[r2SCAN+SOC] tetragonal ZnRu₃Hf₄ (P4/mmm), at 6 GPa: density of electronic states g(E) within roughly 0.2 eV on either side of the Fermi level = 0.202 states/eV per atom
[optB86b-vdW] monoclinic Ni₂Ca₃Sr₂ (C2/m), cell parameters taken from Sr₂Ca₃Pt₂: density of electronic states g(E) within roughly 0.2 eV on either side of the Fermi level = 0.493 states/eV per atom
[DFT (PBEsol)] B19 PtV, at 2.5 GPa: density of electronic states g(E) within roughly 0.2 eV on either side of the Fermi level = 0.966 states/eV per atom, average v_F = 3.187 10⁵ m/s
[WC] MgTi3C (Pm-3m): density of electronic states g(E) within roughly 0.2 eV on either side of the Fermi level = 0.595 states/eV per atom
[DFT (LDA)] rhombohedral Sb₂Te₃ (R-3m): density of electronic states g(E) within roughly 0.2 eV on either side of the Fermi level = 0.285 states/eV per atom
[DFT (LDA)] tetragonal Au₃Mo (I4/mmm): density of electronic states g(E) within roughly 0.2 eV on either side of the Fermi level = 0.953 states/eV per atom, average v_F = 2.294 10⁵ m/s, DOS spin polarization near E_F = 31.56 %, highest spin moment of any atom = 0.735 Bohr magnetons
[r2SCAN+SOC] cubic IrUSb (F-43m): density of electronic states g(E) within roughly 0.2 eV on either side of the Fermi level = 1.671 states/eV per atom, highest spin moment of any atom = 1.885 Bohr magnetons, maximum absolute site-resolved orbital moment m_orb = 1.618 Bohr magnetons
[AM05] tetragonal BiSn₃ (I-42d): density of electronic states g(E) within roughly 0.2 eV on either side of the Fermi level = 0.492 states/eV per atom
[WC] monoclinic AuGe₄BiSb₄ (P2), at 3 GPa: density of electronic states g(E) within roughly 0.2 eV on either side of the Fermi level = 0.451 states/eV per atom
[WC] orthorhombic CoIr₂Fe (Pmmn): density of electronic states g(E) within roughly 0.2 eV on either side of the Fermi level = 1.268 states/eV per atom, DOS spin polarization near E_F = 25.28 %, highest spin moment of any atom = 1.851 Bohr magnetons
[MS-B86bl] hexagonal Ni₇Ti (P-6m2): density of electronic states g(E) within roughly 0.2 eV on either side of the Fermi level = 1.177 states/eV per atom, DOS spin polarization near E_F = -64.06 %, highest spin moment of any atom = 0.614 Bohr magnetons
[HSEsol+SOC] cubic GaTi₃C (Pm-3m), (001) in-plane biaxial strain of +3%: density of electronic states g(E) within roughly 0.2 eV on either side of the Fermi level = 0.484 states/eV per atom, E_strain = 30.74 meV/atom, half-trace of the in-plane stress tensor (compression negative) = 11.12 GPa